orthorhombic BaCaPb₂Cl₈ (space group Pmmm)
functional: r2SCAN+rVV10
atomic volume: 28.2 Å^3/atom